At the DD-r2SCAN level, As on Ga's site next to B on Ga's site in zinc-blende GaAs [F-43m] (in its lowest form at each charge) shows an algebraically smallest eigenvalue of P_ij, the elastic dipole tensor, in the 0 charge state (positive if the crystal expands) of -10.4 eV, an intermediate eigenvalue of the elastic dipole tensor in charge state 0 (positive for lattice expansion) of -8.2 eV and a largest principal value of the elastic dipole tensor in charge state 0 (positive for lattice expansion) of 2.2 eV. At the optB88-vdW//rev-vdW-DF2 level, the splitting of surface-bound SiHCl3 into adsorbed SiHCl2 and one chlorine adatom on the silicon-terminated (10-12) face of TaSi2 precovered with 15.7 fluorine atoms per square nanometer (slab cell with a surface area of 1.53 nm²) (remark: the same calculation in rev-vdW-DF2 missed its lab check on clean surfaces' barriers; the surface itself rearranges; the layer rearranges into a lower form than its reference; the layer has a lower arrangement that the search missed; counts from the reactant's rearranged layer; the top may be too high, as its layer is in a higher form than the reactant's; the search may have missed a lower arrangement of the layer; may include a further rebuilding of the surface; further bonds break past the saddle) shows a forward barrier E_a,fwd, referenced to the adsorbed reactant of 2.61 eV. At the dielectric-dependent range-separated hybrid r2SCAN level, K_ad on free-standing monolayer PdSe2 (pentagonal) (remark: such values missed their lab check) shows a (+/0) charge transition level above the VBM of 1.65 eV, a (+/0) charge transition level below the CBM of 1.15 eV, a vacuum-referenced (+1/0) charge transition level of -4.65 eV, a (0/-) charge transition level above the VBM of 2.45 eV, a (0/-) charge transition level below the CBM of 0.35 eV and a vacuum-referenced (0/-1) charge transition level of -3.85 eV. According to PBEsol at r2SCAN's lattice, N on O's site next to Si on In's site in bixbyite In2O3 [Ia-3] (charge +4, C1 symmetry, local vibrational mode: the 3rd highest of 6 found about its light atoms) (remark: its lab check passed, but had no case like this; the defect has a further local mode, which wasn't calculated) has a ν_harm of 846 1/cm. At the LAK with a full core hole on r2SCAN geometries level, an O atom (neighbours Ga at 1.82 Å (which has 4 O), Ga at 1.95 Å (5 O), Zn at 1.98 Å (4 O)) in amorphous Ga-Zn oxide (Ga:Zn = 2:1) (defect-free, quenched sample 4, 1 eV broadening, energy scale calibrated to ZnO's measured peak) (remark: such values missed their lab check; a learned potential made the glass) shows a rising-edge energy at 0.25 Mb in the O K-edge absorption spectrum of 532.06 eV, an O K-edge XAS centroid (528–548 eV) of 538.75 eV, a X-ray absorption peak energy E_p (O K edge, 1st of 2 peaks) of 533.9 eV and an O K-edge photoabsorption peak location (no. 2 of 2) of 541.3 eV. At the DD-PBE0 on HSE06 geometries level, Ge on Zr's site next to Ge on Zr's site in monoclinic ZrO2 [P21/c] (charge +1, spin 1/2, about Ci symmetry, nucleus: Zr with 7 O at 2.04 to 2.29 Å, 4.81 Å from the atom with the most spin, mean of 2 alike) shows a ⁹¹Zr quadrupole coupling constant C_Q of 33.0 MHz and an integrated spin magnetization in the atom's Voronoi volume of 0.000 electrons. At the r²SCAN level, an O atom (bonded to 1 Ga and 3 Zn; 2.53 Å from the defect) at interstitial H (charge -1; as H on metal; nearest metals Zn at 1.7 Å, Ga at 1.7 Å, Zn at 2.7 Å, Zn at 3.0 Å and Zn at 3.1 Å) in amorphous Ga-Zn oxide (Ga:Zn = 1:2) (remark: not checked against measurements; a learned potential made the glass; usually not the lowest form at this charge; without the cell's charged background, about 0.2 eV higher per unit of positive charge; with the core hole its sign may differ) shows an O 1s binding energy shift in the initial-state approximation, relative to the O mean in the pristine film of -0.01 eV and an initial-state O 1s core-level shift (CLS) from the same atom's binding energy in the pristine structure of 0.33 eV. According to HSE06, a Be_Ga-Li_Ga pair in beta-gallium(III) oxide [C2/m] (charge -2, spin 1/2, on the Ga site with 4 O at a mean 1.84 Å and the Ga site with 6 O at a mean 2.00 Å, about C1 symmetry, nucleus: Ga with 4 O at 1.81 to 1.86 Å, 3.37 Å from the atom with the most spin) (remark: the isotropic part lacks core polarization) has a gallium-69 hyperfine parameter along the principal axis of weakest coupling of -5.70 MHz, an intermediate-magnitude principal value of the ⁶⁹Ga hyperfine tensor of -6.99 MHz and a largest-magnitude principal value of the ⁶⁹Ga hyperfine tensor of -7.11 MHz. According to ωB97M-V/C-PCM//B3LYP-D4, the aqueous cleavage of the Ge-O bond of Ge(GeH3)(OH)2-OGeH3 (a cluster model of germanium's native oxide) by HF with H3O⁺ (3 additional explicit water molecules, 1 M preassociated etchant, associative pathway) (remark: this method missed its lab check) has a product-complex free energy at 25 °C, referenced to the free reactants of 3.2 kJ/mol. At the r2SCAN+rVV10//rev-vdW-DF2 level, the reaction of adsorbed NiCl with adsorbed H to give adsorbed Ni and adsorbed HCl on the Al-terminated (100) surface of NiAl (remark: the same calculation in rev-vdW-DF2 missed its lab check; freeing the products takes more than this barrier; the path's real top is probably higher; only an estimate, as no saddle converged; a reactant or product has no intact minimum) shows a barrier height from the separately adsorbed reactants of 2.55 eV. At the PBE0-D3(BJ)//ωB97X-D3(BJ) level, the prereaction complex for the ligand exchange Ta(CH3)3Cl2(g) + AlCl3(g) → Ta(CH3)2Cl3(g) + Al(CH3)Cl2(g) (2S+1 = 1) (remark: not checked against measurements) shows a ΔH_298 with respect to the isolated reactants of -71.9 kJ/mol. According to HISS, a Ge vacancy near the interface of GeO2 on Ge(001) (7.9 Å into the Ge from interface 1, at a site bonded to 4 Ge) (remark: one site in one model; not converged with the cell's size; the same calculation in HSE06 missed its lab check) has an effective correlation energy U (negative for negative-U behavior), charge state 0 of 0.34 eV, an effective correlation energy U (negative for negative-U behavior), charge state -1 of 0.25 eV and an effective correlation energy U (negative for negative-U behavior), charge state -2 of 0.39 eV. At the HSE06 level, a Hf_Al-H_i pair in wurtzite aluminum nitride [P63mc] (lowest-energy configuration for each charge state) (remark: the pair may not be bound; not checked against measurements) shows a (2+/0) charge transition level above the VBM of 2.38 eV, a linear pressure coefficient of ε(+2/0) − E_VBM of 2 meV/GPa and a d[E_C − ε(+2/0)]/dP of 41 meV/GPa. According to r2SCAN with a full core hole, an O atom (neighbours Ga at 1.85 Å (which has 5 O), In at 2.11 Å (6 O), In at 2.21 Å (7 O), In at 2.26 Å (5 O)) in amorphous In-Ga-O with In:Ga = 3:1 (quenched, defect-free, sample ID 8, 1 eV broadening applied, energy calibrant: measured ZnO peak) (remark: such values missed their lab check; a learned potential made the glass) has a rising-edge energy at 0.25 Mb in the O K-edge absorption spectrum of 532.42 eV, an O K-edge XAS centroid (528–548 eV) of 538.48 eV, a X-ray absorption peak energy E_p (O K edge, 1st of 3 peaks) of 534.2 eV, an O K-edge photoabsorption peak location (no. 2 of 3) of 537.7 eV and an O K-edge XAS peak energy E_peak (3rd of 3) of 540.9 eV. According to r²SCAN, an O atom (bonded to 2 In and 1 Ga; 3.45 Å from the defect) at interstitial H (charge +1; as a hydroxyl; nearest metals In at 2.3 Å, Ga at 2.4 Å, Ga at 2.7 Å, In at 3.0 Å and In at 3.2 Å) in amorphous In-Ga-O with In:Ga = 2:1 (remark: such values missed their lab check; a learned potential made the glass) has a ¹⁷O quadrupole coupling constant (C_Q) of 6.02 MHz and a quadrupole asymmetry parameter η of 0.73. According to optB88-vdW//rev-vdW-DF2, SiH2I2 adsorbed on Ru/Si-terminated CsCl-type RuSi(110) precovered with 7.2 Cl per nm² (0.97 nm² cell) (remark: the same calculation in rev-vdW-DF2 missed its lab check on clean surfaces; the layer rearranges into a higher form than its reference, and a lower one may exist; an adsorbed state may be short-lived; it may split as it lands; it binds differently on the clean surface) has a shift in adsorption energy vs. the clean surface (positive if weaker) of 0.91 eV.